Computed values

Calculations on SrAg$_{3}$Au$_{2}$ (space group P4/nmm, #129) with r2SCAN+rVV10 yield a calculated band gap of 0.00 eV.
With r2SCANh, we obtain for Y$_{7}$Sc$_{4}$ReN$_{12}$ (space group P3m1, #156) a calculated band gap of 0.00 eV.
With HSE06 hybrid DFT, we obtain for AgIn$_{7}$Ga$_{24}$O$_{48}$ (space group P1, #1) a calculated band gap of 1.89 eV.
Calculations on AgZn$_{2}$GaTe$_{4}$ (space group I$\bar{4}$2m, #121) with r2SCAN+rVV10 yield a calculated band gap of 1.23 eV.
Calculations on Hf3CO4 (space group Pnma) with DD-RSH-CAM with spin-orbit coupling yield a calculated band gap of 1.15 eV.
With HSE06 hybrid DFT, we obtain for Sr$_{24}$MoSi$_{7}$O$_{7}$N (space group P1, #1) a calculated band gap of 0.25 eV.
With HSE06+D3, we obtain for ZrBr2 (space group P63/mmc) a calculated band gap of 1.01 eV.
Calculations on Sr$_{16}$Bi$_{7}$PdPtSc$_{7}$O$_{48}$ (space group P$\bar{1}$, #2) with r2SCANh yield a calculated band gap of 1.68 eV.
Calculations on chromia (space group R$\bar{3}$c, #167) with HSE06 hybrid DFT yield a calculated band gap of 4.55 eV. When it is measured, the band gap is 3.5 eV (eskolaite).
With HSE06 hybrid DFT, we obtain for NaSr$_{5}$GeSe$_{5}$ (space group Cm, #8) a calculated band gap of 1.94 eV.
With HSE06 hybrid DFT, we obtain for Na$_{18}$LiSr$_{2}$Mg$_{19}$RhBi$_{19}$ (space group P1, #1) a calculated band gap of 0.00 eV.
Calculations on Na26Li2Mg24RhBi25 (space group P4) with HSE06 hybrid DFT yield a calculated band gap of 0.00 eV.
Calculations on Ga$_{24}$NbB$_{7}$N$_{32}$ (space group P1, #1) with DD-r2SCANH with spin-orbit coupling yield a calculated band gap of 2.00 eV.
Calculations on CuAl$_{2}$VN$_{4}$ (space group I$\bar{4}$2m, #121) with DD-r2SCANH with spin-orbit coupling yield a calculated band gap of 1.90 eV.
With HSE06 hybrid DFT, we obtain for Y$_{2}$Ge$_{3}$S$_{3}$Br$_{3}$ (space group P$\bar{3}$1m, #162) a calculated band gap of 0.87 eV.
Calculations on ordered WTe$_{0.5}$Se$_{1.5}$ (space group Pm, #6) with HSE06 hybrid DFT yield a calculated band gap of 0.00 eV.
Calculations on SrO$_{3}$ (space group Aea2, #41) with DD-RSH-CAM with spin-orbit coupling yield a calculated band gap of 7.30 eV.
With HSE06 hybrid DFT, we obtain for Ba$_{2}$Sr$_{4}$Al$_{3}$Sb$_{3}$O$_{18}$ (space group I4/mmm, #139) a calculated band gap of 3.79 eV.
Calculations on Cu$_{12}$SnSi$_{5}$O$_{18}$ (space group P1, #1) with B3LYP yield a calculated band gap of 2.11 eV.
Calculations on BaZnOTe (space group P6$_{3}$mc, #186) with HSEsol yield a calculated band gap of 2.98 eV.
Calculations on LaSb$_{3}$O$_{6}$(PO$_{4}$)$_{2}$ (space group R$\bar{3}$m, #166) with DD-RSH-CAM with spin-orbit coupling yield a calculated band gap of 6.75 eV.
Calculations on ZnInAl$_{2}$AsSe$_{4}$ (space group P1, #1) with HSE06 hybrid DFT yield a calculated band gap of 2.67 eV.
With DD-r2SCANH with spin-orbit coupling, we obtain for AgCu$_{2}$TaTe$_{2}$S$_{2}$ (space group P2, #3) a calculated band gap of 2.23 eV.
Calculations on Mg6Zn4In3Te14 (space group P-3m1) with rev-vdW-DF2 yield a calculated band gap of 0.00 eV.
Calculations on Sr$_{16}$Hf$_{7}$GeO$_{32}$ (space group P2/m, #10) (non-spin-polarized) with PBE0 yield a calculated band gap of 6.26 eV.
Calculations on K$_{5}$Na$_{13}$Ba$_{9}$O$_{18}$ (space group P31m, #157) with HSE06 hybrid DFT yield a calculated band gap of 3.65 eV.
Calculations on IrZnGa$_{2}$ (space group P4$_{2}$/mnm, #136) with HSE06 hybrid DFT yield a calculated band gap of 0.00 eV.
With HSE06 hybrid DFT, we obtain for Li$_{3}$Mg$_{2}$NbO$_{6}$ (space group Fddd, #70) a calculated band gap of 5.37 eV.
With HSE06 hybrid DFT, we obtain for Rb$_{17}$Sc$_{3}$In$_{16}$Hf$_{2}$O$_{40}$ (space group Pm, #6) a calculated band gap of 2.62 eV.
Calculations on RbCu$_{2}$PaS$_{4}$ (space group C2/m, #12) with HSE06 hybrid DFT yield a calculated band gap of 2.05 eV.
Calculations on SmPS$_{4}$ (space group I4$_{1}$/acd, #142) with HSE06 hybrid DFT (remark: 4f levels left out) yield a calculated band gap of 3.26 eV.
Calculations on LiBeGa4SbAs4 (space group I-4) with HSEsol yield a calculated band gap of 1.55 eV.